LaGeBi (Cmcm, no. 63) was studied in r2SCAN+rVV10, where its interband contribution to ε_2 at 3 eV equals 15 and its interband contribution to ε_2 at 5 eV equals 8.8.
GaZr4Se8 (R-3m) was studied in r2SCAN+rVV10, where its interband contribution to ε_2 at 3 eV equals 6.3 and its interband contribution to ε_2 at 5 eV equals 9.7.
Within r2SCAN, BaPt3AuGa (P-6m2, no. 187) is found to have an interband contribution to ε_2 at 0.5 eV of 46, an interband contribution to ε_2 at 0.75 eV of 40, an interband contribution to ε_2 at 1 eV of 24, an interband contribution to ε_2 at 1.25 eV of 21, an interband contribution to ε_2 at 1.5 eV of 27 and an interband contribution to ε_2 at 2 eV of 19.
Rh2AuSn4 (R-3m) was studied in r2SCAN, where its interband contribution to ε_2 at 3 eV equals 14 and its interband contribution to ε_2 at 5 eV equals 7.4.
AgPoBr4 (Cccm, no. 66) was studied in r2SCAN+rVV10, where its interband contribution to ε_2 at 3 eV equals 2.4 and its interband contribution to ε_2 at 5 eV equals 2.6.
Sr2Mg3Zn4Al (P-4m2, no. 115) was studied in r2SCAN, where its interband contribution to ε_2 at 0.5 eV equals 85, its interband contribution to ε_2 at 0.75 eV equals 46, its interband contribution to ε_2 at 1 eV equals 29, its interband contribution to ε_2 at 1.25 eV equals 21, its interband contribution to ε_2 at 1.5 eV equals 17 and its interband contribution to ε_2 at 2 eV equals 12.
BaSc2Sb2O (P4/mmm, no. 123) was studied in r2SCAN+rVV10, where its interband contribution to ε_2 at 0.5 eV equals 7.0, its interband contribution to ε_2 at 0.75 eV equals 8.8, its interband contribution to ε_2 at 1 eV equals 8.3, its interband contribution to ε_2 at 1.25 eV equals 8.4, its interband contribution to ε_2 at 1.5 eV equals 7.3 and its interband contribution to ε_2 at 2 eV equals 7.0.
PdPt15Zn4 (P4/mmm, no. 123) was studied in r2SCAN, where its interband contribution to ε_2 at 0.5 eV equals 97, its interband contribution to ε_2 at 0.75 eV equals 85, its interband contribution to ε_2 at 1 eV equals 60, its interband contribution to ε_2 at 1.25 eV equals 40, its interband contribution to ε_2 at 1.5 eV equals 32 and its interband contribution to ε_2 at 2 eV equals 21.
MgAu2Al (P4/mmm, no. 123) was studied in r2SCAN, where its interband contribution to ε_2 at 0.5 eV equals 24, its interband contribution to ε_2 at 0.75 eV equals 26, its interband contribution to ε_2 at 1 eV equals 34, its interband contribution to ε_2 at 1.25 eV equals 45, its interband contribution to ε_2 at 1.5 eV equals 36 and its interband contribution to ε_2 at 2 eV equals 22.
Within r2SCAN, Hf2ZrRu3 (P4/mmm, no. 123) is found to have an interband contribution to ε_2 at 3 eV of 18 and an interband contribution to ε_2 at 5 eV of 17.
Co5Ir4 (I4/mmm, no. 139) was studied in r2SCAN, where its interband contribution to ε_2 at 3 eV equals 17 and its interband contribution to ε_2 at 5 eV equals 6.5.
Within r2SCAN, LaMg6In6 (Immm, no. 71) is found to have an interband contribution to ε_2 at 3 eV of 12 and an interband contribution to ε_2 at 5 eV of 2.1.